crystal, symmetry, functional, average hole effective mass (HSE06) [m0]
Cu6GeWS8, "F-43m, cubic", "HSE06 with spin-orbit coupling where it matters, averaged at 300 K, over all directions", 1.21
lithium metathioborate (LiBS2), "I-42d, tetragonal", "HSE06 with spin-orbit coupling where it matters, averaged at 300 K, over all directions", 0.53
Cd2OS, "I-42d, tetragonal", "HSE06 with spin-orbit coupling where it matters, averaged at 300 K, over all directions", 0.99
BiGa2Se4, P4/nnc, "HSE06 with spin-orbit coupling where it matters, averaged at 300 K, over all directions", 1.36